First-principles data

* Hf0.5Zr0.5O2:Ce (6.25 cat%) in the monoclinic P21/c phase, fully relaxed Hf15Zr15Ce2O64 supercell, one special quasi-random structure: HSE06 on r2SCAN+rVV10 geometries (remark: not checked against measurements) computed band-gap energy (counting any defect levels) 4.08 eV